Simulation summary

orthorhombic ReRh (Pnma, #62) by r2SCAN → calculated density 17.08 g/cm³, energy relative to competing phases 21 meV atom⁻¹, cohesive energy of the solid 6.59 eV per atom, density of states at the Fermi energy 0.60 per eV per atom
monoclinic Mg5CdO6 (C2/m, #12) by r2SCAN → net magnetization 0.0 μB/atom
tetragonal AcNbO4 (I-4, #82), (001)-oriented surface by r²SCAN+rVV10 → E_surf 0.8 J m-2
tetragonal BaFe2As2 (I4/mmm, #139), (001)-oriented surface by r2SCAN → ionisation energy 1.2 eV
orthorhombic Ti2Co3Ni3 (Pmmm, #47), (001)-oriented surface by r2SCAN → E_surf 2.7 J m-2
orthorhombic CsPr5Ru9Ir3Si10Sb2 (Pmm2, #25) by r2SCAN → surface energy weighted by Wulff facet area fractions 0.69 J m-2, percentage of total facet area from the dominant form in the equilibrium morphology 74 %, degree of flatness of the equilibrium particle shape 5.69, elongation ratio of the Wulff shape 1, sphericity (Wulff construction) 0.58, formation energy of a 5 nm nanoparticle -0.708 eV per atom
V5Ni2Ru (Pmm2) by r2SCAN → elastic shear modulus 90 GPa, elastic modulus (E) 237 GPa
orthorhombic GdSn22TaO48 (Cmm2, #35) by HSE06 → calculated VBM–CBM gap 3.0 eV
monoclinic ScHf2Pb2N2 (P2/m, #10) by r2SCAN → calculated density 10.75 g/cm³, cohesive energy of the solid 5.72 eV per atom, density of states at the Fermi energy 0.296 per eV per atom
rhombohedral Li2Ca2Mg2Sn2Te7 (R-3m, #166) by r2SCAN → E_form -1.1 eV per atom
rhombohedral Zr4Co7Cu (R-3m, #166) by r2SCAN → volume 14 Å³/atom
orthorhombic TiSb2 (Pnma, #62) by r²SCAN+rVV10 → elastic shear modulus 56 GPa, elastic modulus (E) 140 GPa
Mg8Be8PbSn15P32 (P-4) by r²SCANh → calculated density 3.78 g/cm³
tetragonal Ac2O3 (P42/nmc, #137), (101)-oriented surface by r2SCAN → E_vac − E_VBM (semilocal DFT) 4.82 eV, semi-local DFT electron affinity (EA) 2.10 eV
monoclinic ZrPt5Al (C2/m, #12) by r2SCAN → calculated density 16.54 g/cm³, energy relative to competing phases 35 meV atom⁻¹, cohesive energy of the solid 6.38 eV per atom, density of states at the Fermi energy 0.26 per eV per atom
rhombohedral ThCo3 (R-3m, #166) by r2SCAN → E_form -0.1 eV per atom
rhombohedral ZnBe4Te5 (R3m, #160) by r2SCAN → E_form -0.5 eV per atom
hexagonal K2Nb3Se6 (P63/mcm, #193) by r2SCAN → elastic shear modulus 29 GPa, elastic modulus (E) 74 GPa
orthorhombic Y2PbSnGe2 (Pmmn, #59) by r2SCAN → B0 61 GPa
GeSb2Se4 (R3m), (0001) surface by r²SCAN+rVV10 → E_surf 0.2 J m-2
tetragonal Mg14InPb (P4/mmm, #123) by r2SCAN → calculated density 3.02 g/cm³, energy relative to competing phases 22 meV atom⁻¹, cohesive energy of the solid 1.86 eV per atom, density of states at the Fermi energy 0.35 per eV per atom
monoclinic TeO2 (P21/c, #14) by r2SCAN → E_form -1.0 eV per atom [experiment: TeO2 (P41212): formation enthalpy -322.6 kJ/mol, or -1.115 eV/atom (298 K)]
cubic K2MoO4 (Fd-3m, #227) by r²SCAN+rVV10 → E_form -2.3 eV per atom [experiment: K2MoO4 (C2/m): formation enthalpy -1498.7 kJ/mol (298 K)]
Be4Si3BC3N (P63mc) by HSE06 with spin-orbit coupling → calculated VBM–CBM gap 1.6 eV
Mg2As2O7 (C2/c) by r2SCAN → calculated minimum direct energy gap 4.30 eV
monoclinic TiSi5O12 (C2, #5) by r2SCAN → elastic shear modulus 26 GPa, elastic modulus (E) 57 GPa
monoclinic ThZr2O6 (C2/m, #12) by HSE06 → calculated minimum direct energy gap 6.36 eV, calculated density 6.45 g/cm³, energy relative to competing phases 54 meV atom⁻¹
Pb(CO3)2 (P21/c) by r2SCAN → calculated density 5.02 g/cm³, energy relative to competing phases 75 meV atom⁻¹, cohesive energy of the solid 5.11 eV per atom
La2Pb5Sn3 (Cmmm) by r2SCAN → elastic shear modulus 17 GPa, elastic modulus (E) 44 GPa
tetragonal BaRh4Al4 (P4/mmm, #123) by r2SCAN → E_form -0.9 eV per atom
Mo6NiZn3N2 (P21), compare: mixture by PBEsol against the same mixture relaxed again → E(compound) − E(competing-phase mixture) in PBEsol -2 meV atom⁻¹
cubic LuPtPb (F-43m, #216) by r2SCAN → volume 24 Å³/atom